First-principles data

Beryllium on the gallium site paired with chlorine on the oxygen site (Be_Ga–Cl_O) in monoclinic gallia (charge 0, on the Ga site with 4 O at 1.84 to 1.87 Å and the O site with 3 Ga at 1.84 to 1.94 Å) was studied in DFT (r2SCAN) (remark: such values missed their lab check, which had only other elements), where its gallium 2p initial-state chemical shift in binding energy, referenced to the perfect lattice and averaged over the 2 atoms in the lower-valued of 2 distinct sets lying 3.0 Å from the centre of the defect equals -0.03 eV, its initial-state Ga 2p core-level shift (CLS, binding-energy scale) from pristine bulk for one atom in the shell 3.0 Å from the defect center, higher in value of the shell's 2 site classes equals 0.41 eV and its initial-state shift in Ga 2p core-electron binding energy (ΔCEBE) from its perfect-crystal value, for a single atom 3.1 Å from the defect center equals 0.41 eV.